First-principles data

CrMnFe14 in Cmmm, #65 by r2SCAN meta-GGA => magnetic moment 2.28 μB per atom
CoGe2F6 in C2/c, #15 by r2SCAN+U => me* (DOS) 13 m0, conduction-band effective DOS at 300 K 1.2e+21 cm^-3, CB1–CB2 separation within the CBM spin channel 0.00 eV, ΔE from CBM to opposite-spin CBM 0.73 eV, effective mass of a hole (m*h) 7.8 m0, hole DOS effective mass 8.8 m0
UNH in R-3m, #166 by r2SCAN meta-GGA => bare intraband plasma frequency ħω_p 1.24 eV, smallest principal Drude plasma energy ħω_p 1.14 eV, ħω of the lowest plasmon 16.37 eV, solar absorptivity of the opaque material 68 %, luminous transmittance of a 10 nm thick film 71 %, spectral width of the hyperbolic regime 0.00 eV
Ca(BF4)F in C2/c, #15 by r2SCAN meta-GGA => electron band mass 0.67 m0
MnReF6 in R-3, #148 by r2SCAN+U => magnetic moment 0.25 μB per atom
Ag5In2Ga4 in C2/m, #12 by r2SCAN meta-GGA => C_abs/V of a small sphere in water (400–700 nm) 10 μm²/μm³, C_abs/V of a small sphere in water (700–1350 nm) 2.1 μm²/μm³
KZnMnBr5 in C2/c, #15 by r2SCAN+U+rVV10 => main component Vzz of the EFG tensor at K 1.75 ×10²¹ V/m², EFG asymmetry (K) 0.10, K quadrupolar coupling constant CQ (absolute value) 2.55 MHz, highest pure quadrupole resonance frequency of potassium 1.28 MHz, main component Vzz of the EFG tensor at Zn -1.14 ×10²¹ V/m², EFG asymmetry (Zn) 0.46
CoH2Br2 in C2/m, #12 by r2SCAN+U+rVV10 => formation energy from the elements -0.40 eV per atom
Fe2MoO4 (molybdenum ferrite) in C2/m, #12 by r2SCAN+U => K0 183 GPa
Cs2TlMoCl6 in Fm-3m, #225 by r2SCAN+U+rVV10 => formation energy from the elements -1.73 eV per atom
VMo2B2 in P4/mbm, #127 by r2SCAN meta-GGA => K0 306 GPa
Y2InGa in P4/mmm by r2SCAN meta-GGA => spectral position of the reflectivity minimum 530 nm, R at the reflectance dip 54 %
Sc2WC3 in Pbam by r2SCAN meta-GGA => mean imaginary part of the interband dielectric function from 800 to 2500 nm 27
MgRh4 in I4/m, #87 by r2SCAN meta-GGA => main component Vzz of the EFG tensor at Mg 0.19 ×10²¹ V/m², EFG asymmetry (Mg) 0.00, Mg quadrupolar coupling constant CQ (absolute value) 0.915 MHz, highest pure quadrupole resonance frequency of magnesium 0.275 MHz, main component Vzz of the EFG tensor at Rh -2.54 ×10²¹ V/m², EFG asymmetry (Rh) 0.82
SrAs2S4 in Cc, #9 by HSE06 hybrid DFT => computed minimum direct band gap 2.60 eV, computed band gap in the presence of spin-orbit coupling 2.46 eV
Y3Mg3Ir2Al in P-62m, #189 by r2SCAN meta-GGA => average volume per atom 21.4 Å³ per atom